Simulation summary

Crystal, Symmetry, Case, Functional, Result
VNiSi, F-43m, on the lattice of TaNiSi, DFT (r2SCAN), average DOS within approximately ±0.2 eV of the Fermi level 1.212 states/eV per atom; Fermi-surface average of vF 1.308 10⁵ m/s; spin polarization near EF 99.12 %; maximum spin magnetic moment on a single atom 1.087 Bohr magnetons
TaTiC2, P4/mmm, 5 GPa, LAK, average DOS within approximately ±0.2 eV of the Fermi level 0.263 states/eV per atom; Fermi-surface average of vF 7.856 10⁵ m/s